DFT results

- InGaZnO4 (amorphous, low density, 5.53 g/cm³), In atom (bonded to 6 O at 2.03 to 2.42 Å), defect-free, melt-quenched sample 4: r2SCAN (remark: such values missed their lab check, which had only other elements; a learned potential made the glass) quadrupole coupling C_Q of ¹¹⁵In -193 MHz, field-gradient asymmetry η 0.74